crystal; symmetry; system; theory; remark; result
amorphous HfO2 on monolayer WSe2; -; "Se atom (bonded to 3 W at 2.49 to 2.50 Å; 3.5 Å from the defect's centre; 1.4 Å into the monolayer WSe2 from the other interface) at a Se vacancy (charge 0; 1.6 Å into the monolayer WSe2 from the interface) in a stack"; PBEsol ΔSCF on HSE06+D3(BJ) geometries; "atoms' shifts narrowly missed their lab check; one small model of the interface"; "Se 3d binding energy shift with respect to the same atom without the defect -0.09 eV; contribution of initial-state effects to the selenium 3d XPS shift compared with the same atom without the defect -0.09 eV; final-state relaxation contribution to the Se 3d BE shift vs. the same atom with no defect 0.00 eV"
surface reaction MoCl4_ad → MoCl3_ad + Cl_ad on Si-terminated Mo3Si(110) in the presence of 5.9 coadsorbed I per nm²; -; 1.35 nm² cell; harmonic transition-state theory on rev-vdW-DF2; "this method missed its lab check on clean surfaces' barriers; may be too fast, as any rise to the separated fragments isn't counted"; "log10 kf(200 °C) in s⁻¹ 2.0; log10 kf(300 °C) in s⁻¹ 3.6; log10 kf(400 °C) in s⁻¹ 4.7; log10 of the unblocked reaction probability per gas-surface encounter at 300 °C (no blocking by the layer) -10.4"
pristine amorphous Al2O3; -; "etch step *AlCl + HCl(g) → *AlCl-Cl + H (on 1 Cl) (HCl splitting its H-Cl bond; once the site has reacted with 1 HCl), at a site with one Al that starts bonded to O at 1.71, O at 1.79, O at 1.82 and Cl at 2.11 Å, 1.11 nm² cell"; HSE06-D3(BJ)//r2SCAN+rVV10; "not checked against measurements; a lower path may exist; one patch of a glass that a learned potential made; other bonds change too; the product isn't quite the equation's"; backward barrier 0.76 eV
bare Si(100), with buckled dimers (p(2×2)); -; one impact of a neutral 35 eV Ar atom, incident along the normal, aimed at a point 0.1 Å from the middle of the widest gap between the top atoms, on a line that passes 2.00 Å from Si 1.4 Å below the top and 0.10 Å from Si 2.7 Å below the top, slab at 0 K, depths below the host's highest atom, negative above it; r2SCAN molecular dynamics; one trajectory, not a mean; "nearest-neighbor distance of the projectile at t = 1 fs 3.79 Å; nearest-neighbor distance of the projectile at t = 6 fs 3.46 Å; nearest-neighbor distance of the projectile at t = 11 fs 3.06 Å; nearest-neighbor distance of the projectile at t = 16.1 fs 2.61 Å; nearest-neighbor distance of the projectile at t = 21.3 fs 2.26 Å; nearest-neighbor distance of the projectile at t = 26.9 fs 1.68 Å"
indium gallium oxide (amorphous, 3 In per 1 Ga); -; "11 non-hydroxyl O atoms (those within 4 Å of the defect) at interstitial H (charge -1; as a hydroxyl; nearest metals In at 2.5 Å, In at 2.5 Å, In at 2.8 Å, In at 3.0 Å and In at 3.3 Å)"; r²SCAN; "not checked against measurements; a learned potential made the glass; it may ionize in a larger cell; metals trap two of the electrons, and in HSE06 such forms are almost never as stable as charge +1; includes a lasting rearrangement of the glass; without the cell's charged background, about 0.2 eV higher per unit of positive charge"; mean O 1s ΔBE (initial state, same atoms, defective minus defect-free) -0.14 eV
m-HfO2(001) on a-SiO2; -; "O atom (bonded to 1 H at 0.98 Å, 1 Si at 1.67 Å and 1 Hf at 2.39 Å; bonded to the added H; 0.8 Å into the amorphous SiO2 from the interface) at interstitial H (charge +1; 1.7 Å into the amorphous SiO2 from the interface) in a stack"; HSE; one small model of the interface; ground-state O partial charge from intrinsic atomic orbitals -0.80 e
ordered Hf0.5Zr0.5O2; Pc; germanium dopant on a hafnium site (GeHf), net spin 1 μB at charge +1 and 0 μB at charge 0; HSE; such energies were too low in their lab check; vertical emission energy for radiative capture of an electron by the defect in charge state +1 3.40 eV
amorphous In-Zn oxide (In:Zn = 1:2); -; "Zn atom (neighbours O at 1.89, 1.96, 1.99 and 2.00 Å; nearest metal Zn at 2.92 Å; 2.22 Å from the defect) at an O vacancy (charge +2; the missing O was bonded to 2 In and 2 Zn; nearest metals Zn at 2.2 Å, In at 2.5 Å, In at 2.6 Å, Zn at 2.7 Å and Zn at 3.1 Å)"; r²SCAN; "not checked against measurements; a learned potential made the glass; without the cell's charged background, about 0.2 eV higher per unit of positive charge; with the core hole its sign may differ"; "ΔEB(Zn 1s, initial state) with respect to the pristine-film Zn average 0.08 eV; initial-state chemical shift of the Zn 1s XPS binding energy from the same atom's defect-free value 0.64 eV"
the aqueous cleavage of the Si-O bond of Si(OSiH3)2F-OSiH3 (a cluster model of SiO2) by NH2OH (by its O); -; 3 further explicit waters, etchant at 1 mol/L, associative path; LC-ωPBE-D3(BJ)/SMD//B3LYP-D4; this method missed its lab check; "overall free-energy barrier ΔG‡ (25 °C, largest climb from the reactants or any earlier minimum) 76.0 kJ/mol; log10 of the Eyring rate constant per bond (s⁻¹) at 25 °C and 1 M etchant -0.5"
amorphous Si40C44H60 (SiC:H, [H] = 42 at.%); -; reaction Si-H + HBr → Si-Br + H2 of one molecule with one Si-H bond, at one 1.48 Å bond picked as typical, with the attacked Si bonded to 1 H, 1 C and 2 Si, and the leaving H to 1 Si; r2SCAN+rVV10; "barely checked against measurements; the glass is a bond-switching model; probably about 0.2 eV too low, to judge by coupled cluster on molecules; the highest of 2 saddles; includes a lasting rearrangement of the glass; a higher saddle may lie on the way"; TS energy (relative to the isolated molecule and bare glass) 1.74 eV
(11-20)-oriented 4H-SiC with an otherwise H-saturated surface; -; reaction F* + H* → HF(g) (recombinative desorption) at two bonded surface atoms (Si-F and C-H), 1.07 nm² cell; RPBE//r2SCAN+rVV10; r2SCAN+rVV10 missed its lab check on barriers; "activation energy Ea 3.52 eV; ΔE‡_rev (adsorbed products → TS) 0.07 eV; overall barrier for reaction and desorption, taken as the largest uphill energy difference from any earlier to any later state 3.84 eV"
bare Si0.5Ge0.5(100) in the p(2×2) buckled-dimer reconstruction; -; C atom (bonded to 2 C and N) of intact adsorbed aniline, coverage 0.82 per nm²; r2SCAN ΔSCF on r2SCAN+rVV10 geometries; "not checked against measurements; one random arrangement of the alloy"; initial-state part of the C 1s shift (relative to C bonded to N and 2 C in gaseous aniline) 1.73 eV